DFT results

HSE06 on r2SCAN geometries run on amorphous InGaZnO4, O atom (bonded to 1 In, 1 Ga and 2 Zn; 2.87 Å from the defect) at an O vacancy (charge +2; the missing O was bonded to 1 In, 1 Ga and 2 Zn; nearest metals Zn at 2.2 Å, Zn at 2.4 Å, In at 2.4 Å, Ga at 3.0 Å and In at 3.6 Å) (remark: such values missed their lab check; a learned potential made the glass; includes a lasting rearrangement of the glass) finished: oxygen-17 quadrupolar coupling C_Q = 2.65 MHz